The Mg_{Si}–Ga_{Si} complex in alpha-quartz silicon(IV) oxide was studied in HSE06 hybrid DFT, where its transition level above valence band (0/-1) equals 2.62 eV, its transition level below conduction band (0/-1) equals 5.16 eV, its transition level above valence band (-1/-2) equals 3.46 eV and its transition level below conduction band (-1/-2) equals 4.32 eV.

Within r2SCAN meta-GGA, the rhombohedral Zr₃ON(10-10) surface (R-3) (outermost layer a half-occupied layer of Zr₃ON, subsurface Zr₃ON) is found to have a tensile surface stress averaged over directions of 0.6 N/m.

S on F's site in NaVO2F2 (P21) (site 2a at 0.36 0.5 0.24) was studied in r2SCAN with HSE06 band edges (remark: further charges may be stable), where its transition level above valence band (+3/+2) equals 2.08 eV, its transition level below conduction band (+3/+2) equals 1.78 eV, its transition level above valence band (+2/+1) equals 2.33 eV and its transition level below conduction band (+2/+1) equals 1.53 eV.

The Cl_{O} defect in dehydroxylated pyrophyllite (Al₂Si₄O₁₁) (P-1) (site at 0 0 0, multiplicity 1, Wyckoff letter a) was studied in HSE06 hybrid DFT, where its transition level above valence band (+1/-1) equals 4.46 eV and its transition level below conduction band (+1/-1) equals 1.65 eV.

Within r2SCAN meta-GGA, the Vac_{Y}–Ca_{Y} complex in cubic yttrium sesquioxide (Ia-3) is found to have a binding energy (positive if they attract) (Ca_Y(-1) + v_Y(-2) → Ca_Y–v_Y(-3)) of -0.32 eV.

The O_{N} defect in rhombohedral Na₄CdU₃N₈ (R-3m) (Wyck. 18h, x/a = 0.15, y/b = 0.85, z/c = 0.1) was studied in r2SCAN with HSE06 band edges, where its unpaired electrons (charge +1) equals 0.00 and its unpaired electrons (charge 0) equals 1.

the hexagonal La₄MnOS₆(10-11) surface (P6₃mc) (outermost layer La, subsurface Mn and, on the other side, outermost layer La, subsurface 2 S) was studied in r2SCAN meta-GGA, where its mean surface energy equals 0.81 J/m² and its mean tensile surface stress averaged over directions equals 0.4 N/m.

Within r2SCAN+U, Ni3Sn(PO4)4 (Pm) is found to have a magnetisation of 0.18 T and a spin polarisation at Fermi level of 100 %.

the trigonal MnPtTeO₆(0001) surface (P-31c) (outermost layer a half-occupied layer of Mn, subsurface 3 O) was studied in r2SCAN+U, where its filled surface states above valence top equals 0.17 eV and its tensile surface stress averaged over directions equals -2.2 N/m.

Within r2SCAN meta-GGA, the rhombohedral Nb₂Ru₃Ge₂(10-14) surface (R3m) (outermost layer a half-occupied layer of Ru, subsurface NbGe, from the bulk band edges) is found to have an ionization energy of 4.19 eV.

A neutral Y vacancy in BaYCuS3 (Cmcm) (Y-rich) was studied in r2SCAN meta-GGA, where its unrelaxed formation energy equals 9.04 eV.

The Hᵢ defect in monoclinic SrZn₂(AsO₄)₂ (P2₁/c) was studied in r2SCAN with HSE06 band edges, where its unpaired electrons (charge +1) equals 0.00, its unpaired electrons (charge 0) equals 1 and its unpaired electrons (charge -1) equals 0.00.